First-principles data

At the AM05 level, BaFCl [P4/nmm, no. 129] (constrained to the SrFCl lattice) shows an electron effective mass of 0.49 m_e. At the DFT-PBE level, MgGeN2 (magnesium germanium nitride) [R3m, no. 160] ((0001) biaxial strain, ε = +0.75%) shows a volume of 13 Å³/atom. Experimentally, unstrained BN (cubic, F-43m) has a shear modulus of 409 GPa and a Poisson's ratio of 0.15. Experimentally, unstrained BN (phase not stated) has a Young's modulus of 83 GPa (ceramic, hot-pressed, 5% porosity). At the DFT-PBEsol level, w-boron nitride [P63mc, no. 186] ((10-10) biaxial strain, ε = -3.6%) shows a shear modulus (Hill average) of 430.3 GPa, a Young's modulus (Hill average) of 996.1 GPa, an energy relative to the unstrained cell of 53.88 meV/atom, a mean in-plane stress, positive in tension of -43.44 GPa and a Poisson's ratio (Hill average) of 0.158. At the PET-OMAD-S (machine-learned potential) level, SiGe7 [P-43m, no. 215] shows a longitudinal speed of sound in a polycrystal of 4.942 km/s, a transverse speed of sound in a polycrystal of 2.863 km/s and an elastic Debye temperature of 335.7 K.